DFT results

r2SCAN+rVV10 gives wurtzite AlN with Hf on 6.25% of the cation sites and compensating vacancies on 2.08% of the cation sites ((0001) film at -2% biaxial strain, one quasi-random Al44Hf3N48 cell) a volume per cation site of 20.72 Å³, a c/a ratio of 1.645, a mean internal parameter u of 0.3797 and a mean in-plane stress (positive if tensile) of -9.4 GPa.

PBEsol ΔSCF on HSE06 geometries predicts that an Al atom (bonded to 4 O at 1.71 to 1.78 Å; 0.2 Å into the amorphous Al2O3 from the interface) in a stack of amorphous Al₂O₃ with an amorphous ZrO₂ overlayer (remark: atoms' shifts narrowly missed their lab check; one small model of the interface; the frozen core made Al's shifts 12% off in test molecules) has a core-level Al 2p binding-energy shift (relative to the mean line inside the amorphous Al2O3) of -0.58 eV, an initial-state part of the Al 2p shift (relative to the mean line inside the amorphous Al2O3) of -0.31 eV and a final-state (screening) part of the Al 2p shift (relative to the mean line inside the amorphous Al2O3) of -0.27 eV.

ωB97M-V//ωB97X-D3(BJ) gives the gas-phase dissociation InMe(OAc)⁺ → InMe⁺ + OAc (remark: not checked against measurements) a dissociation energy at 0 K of 3.90 eV.

ωB97M-V//ωB97X-D3(BJ) predicts that gaseous RhS (name: rhodium monosulfide) has a Rh 4d share of the orbital emptied by vertical ionization of 100 % and a root-mean-square radius of the orbital emptied by vertical ionization of 1.0 Å.

DFT-LDA predicts that a (001)-oriented SrTiO₃/BaTiO₃ perovskite superlattice (2 and 2 cation planes in turn, stress-free, space group Cm, pseudocubic axes a ≤ b) (remark: not checked against measurements; the cell is polar, so this may be a frozen ferroelectric's response; its symmetry isn't settled; omits the quantum motion that keeps real SrTiO3 non-polar) has an ionic polarization from formal charges of 13.4 μC/cm².

r2SCAN ΔSCF on r2SCAN+rVV10 geometries predicts that a C atom (in a molecule with no bond to the surface; bonded to H, 2 C and Ru; C-C 1.44 to 1.52 Å, C-Ru 2.16 Å; one of 4 alike) of intact adsorbed (benzene)(1,3-cyclohexadiene)ruthenium on α-cristobalite SiO2(101) with 4.9 single silanols per nm² (coverage 0.61 per nm²) (remark: its lab check passed, but had no case like this) has a core-level C 1s binding energy (from the vacuum level of the adsorbate-free surface, calibrated to one measured line) of 289.36 eV.

r2SCAN+rVV10 gives the band of the bend of SiH bonded to three Si (4 modes per cell) at the reacting site after the step Si-H* + Si(nPr)Cl3 → Si-Si(nPr)Cl2* + HCl on H-passivated Si(100)-2×1 surface made up of H–Si–Si–H dimers (1.2 nm² cell) (remark: the product may have lower forms) a harmonic wavenumber of the band's lowest mode of 604 cm-1 and a harmonic wavenumber of the band's highest mode of 640 cm-1.

BEEF-vdW on rev-vdW-DF2 geometries predicts that an ordered monolayer of the alkyne C12H5F17 (R-C≡CH → RCC* + ½ H2, R = 1H,1H,2H,2H-perfluorodecyl) on (110) face of bare molybdenum (remark: this kind of calculation missed its lab check) has a packing density with the lowest energy per molecule (out of 2.38, 2.86 and 3.58) of 2.86 molecules/nm².